Cu₅Pt₄Co in P1̄ by r2SCAN meta-GGA -> heat of formation -0.14 eV atom⁻¹
ZnBi2O6 in P-31m, (11-20) surface, 10.9 Å film by vdW-DF2 -> valence band maximum below the vacuum level 8.13 eV
Mg2Cd2HgS5 in P1, Au substituting for Mg (site 2 of 2), 1 in 6 by HSE06 hybrid DFT -> computed maximum bandgap in the neighbourhood of the Fermi energy 1.572 eV, computed HOMO-LUMO energy gap ΔEHL 0.000 eV
Ca4PAsBr2 in P2/m by DD-RSH-CAM (remark: doubtful: the k-points may have missed a band edge, or a crossing of bands) -> computed maximum bandgap in the neighbourhood of the Fermi energy 2.498 eV, computed HOMO-LUMO energy gap ΔEHL 2.498 eV
TiV₂O₅ (010) in Cmcm, 9.6 Å thick by HSE12 (remark: doubtful: it includes the strain energy of another functional's geometry) -> E_surf 1.11 J/m²
Rh₃Np in R3̄m by HISS -> N(E) within ~0.4 eV of EF 0.552 states/eV per atom, electron spin polarization in an energy window around EF 2.43 %, largest local spin magnetic moment μ_spin 2.903 μB
ZrPtSe2Te2 in P3m1, Bi substituting for Se (next to 3 Zr), 1 in 8 by rev-vdW-DF2 -> N(E) within ~0.4 eV of EF 0.268 states/eV per atom
Cu₅Ag (010) in Cmmm, 21.9 Å thick by HISS (remark: doubtful: it includes the strain energy of another functional's geometry) -> E_surf 1.42 J/m²
Ru2NiCu in P4/mmm, (110) surface, 3.6 Å film by r²SCAN+rVV10 (remark: doubtful) -> N(E) within ~0.2 eV of EF 1.437 states/eV per atom
SnNb₅ (100) in Cmmm, 9.2 Å thick by r²SCAN+SOC (remark: doubtful: it includes the strain energy of another functional's geometry) -> E_surf 2.09 J/m²
Hf2VS3Se3 in Cm by HSE06+D3(BJ) (remark: doubtful) -> computed Eg 0.38 eV
Al₂Cu₄Ti₃ in P3̄m1, Ga_Al defect, 1 of 8 replaced by BEEF-vdW -> N(E) within ~0.4 eV of EF 0.588 states/eV per atom, electron spin polarization in an energy window around EF 12.26 %, total magnetization of the cell 5.888 μB, largest local spin magnetic moment μ_spin 0.628 μB